Calculated properties

When the 119Sn Mössbauer spectrum of Ba4GaSn3 in Pmm2 is calculated with r2SCAN, the average Mössbauer isomer shift (IS) referenced to CaSnO3 or SnO2 is 2.00 mm/s.
We ran r2SCAN on Sn-119 Moessbauer spectrometry of rhombohedral Hf2Rh3Sn2 in No. 160 and found that its average Mössbauer isomer shift (IS) referenced to CaSnO3 or SnO2 is 1.39 mm/s.
We ran r2SCAN on Sn-119 Moessbauer spectrometry of hexagonal LuFe6Sn6 in No. 191 and found that its average Mössbauer isomer shift (IS) referenced to CaSnO3 or SnO2 is 1.76 mm/s.
When Sn-119 Moessbauer spectrometry of monoclinic Sn2Se3 in No. 9 is calculated with r2SCAN+rVV10, the average Mössbauer isomer shift (IS) referenced to CaSnO3 or SnO2 is 2.54 mm/s.
We ran r2SCAN on Sn-119 Moessbauer spectrometry of rhombohedral Au6Sn12Ge in No. 148 and found that its average Mössbauer isomer shift (IS) referenced to CaSnO3 or SnO2 is 2.52 mm/s.
We ran r2SCAN on Sn-119 Moessbauer spectrometry of monoclinic La3CuSn3 in No. 12 and found that its average Mössbauer isomer shift (IS) referenced to CaSnO3 or SnO2 is 1.92 mm/s.
When Sn-119 Moessbauer spectrometry of orthorhombic Dy3Cu4Sn4 in No. 71 is calculated with r2SCAN, the average Mössbauer isomer shift (IS) referenced to CaSnO3 or SnO2 is 1.67 mm/s.
We ran r2SCAN on the 119Sn Mössbauer spectrum of Sr2MgIr4Sn3 in P-4m2 and found that its average Mössbauer isomer shift (IS) referenced to CaSnO3 or SnO2 is 1.54 mm/s.
When Sn-119 Moessbauer spectrometry of monoclinic Sr2Pt2Sn3 in No. 12 is calculated with r2SCAN, the average Mössbauer isomer shift (IS) referenced to CaSnO3 or SnO2 is 1.95 mm/s.
We ran r2SCAN on Sn-119 Moessbauer spectrometry of tetragonal SrRhIrSn2 in No. 129 and found that its average Mössbauer isomer shift (IS) referenced to CaSnO3 or SnO2 is 1.65 mm/s.
We ran r2SCAN on Sn-119 Moessbauer spectrometry of monoclinic PtSn6Sb in No. 12 and found that its average Mössbauer isomer shift (IS) referenced to CaSnO3 or SnO2 is 2.37 mm/s.
When Sn-119 Moessbauer spectrometry of orthorhombic Mg6InSn5 in No. 71 is calculated with r2SCAN, the average Mössbauer isomer shift (IS) referenced to CaSnO3 or SnO2 is 2.44 mm/s.
When Sn-119 Moessbauer spectrometry of hexagonal ErMn6Sn6 in No. 191 is calculated with r2SCAN, the average Mössbauer isomer shift (IS) referenced to CaSnO3 or SnO2 is 1.90 mm/s.
We ran r2SCAN on Sn-119 Moessbauer spectrometry of tetragonal La2Ni3IrSn4 in No. 115 and found that its average Mössbauer isomer shift (IS) referenced to CaSnO3 or SnO2 is 1.67 mm/s.
When Sn-119 Moessbauer spectrometry of orthorhombic Ca2Pt3Sn5 in No. 62 is calculated with r2SCAN, the average Mössbauer isomer shift (IS) referenced to CaSnO3 or SnO2 is 1.95 mm/s.
When the 119Sn Mössbauer spectrum of Sn4SiS6 in Cc is calculated with r2SCAN+rVV10, the average Mössbauer isomer shift (IS) referenced to CaSnO3 or SnO2 is 3.49 mm/s.